Calculated properties

r2SCAN run on MgZrRu4 (space group F-43m), +3% biaxial strain in the (001) plane (remark: without LO-TO splitting) finished: top optical phonon = 300 cm-1
HSE06 run on InWN3 (space group R3c) finished: calculated smallest direct gap = 2.987 eV
PET-OMat-S+D3(BJ) (machine-learned potential) run on Ga2MoWO8F2 (space group P-4m2), uniaxial [100] strain of -1.6% finished: energy relative to the unstrained cell = 1.852 meV/atom, uniaxial stress, positive in tension = -2.704 GPa
r2SCAN run on NbTa4 (space group I4/mmm), constrained to the NbW4 lattice finished: mean distance to the nearest neighbour = 2.761 Å, mean distance from the Ta site to its 8 nearest neighbours = 2.766 Å
r2SCAN run on CsRb2AuF4 (space group Imm2) finished: lowest optical phonon at the zone centre (negative if imaginary) = -179.7 cm⁻¹, mean electronic relative permittivity = 2.572, long-wavelength refractive index (mean over directions) = 1.604
PET-OMat-S (machine-learned potential) run on MoTaAlC (space group P6_3mc) finished: volume = 14 Å³/atom
r2SCAN run on Ge5Si3 (space group Amm2) finished: lattice constant a = 3.946 Å, lattice constant b = 7.887 Å, lattice constant c = 11.16 Å, density = 4.280 g/cm³, mean distance to the nearest neighbour = 2.398 Å
HSE06 run on MgHgBeS3 (space group Imm2) (remark: without LO-TO splitting) finished: top optical phonon = 538 cm-1
AM05 run on K5H4F (space group R-3m), +1.2% shear strain between [0001] and [11-20] finished: calculated smallest direct gap = 3.569 eV
vdW-DF-C09 run on CuIn2 (space group P4/nmm) finished: calculated band gap = 0.0 eV
PET-OMAD-S (machine-learned potential) run on Ti3Pt3Ge2Sn (space group I-4m2) (remark: without LO-TO splitting) finished: top optical phonon = 276 cm-1
PBEsol run on FeNiP (space group P4/nmm) finished: energy of formation = -0.5 eV/atom